We ran SOGGA11 on arsenic on the selenium site in ordered WS0.5Se0.5Te in P3m1 (sublattice concentration 1/4) (remark: doubtful: it includes the strain energy of another functional's geometry) and found that its substitutional energy is 1.5 eV. We ran rev-vdW-DF2 on KRuOCl4 in C2/m (remark: doubtful: it relaxed to a cell whose proportions differ from the given one's by over 8%) and found that its mean atomic volume is 22 Å3/atom.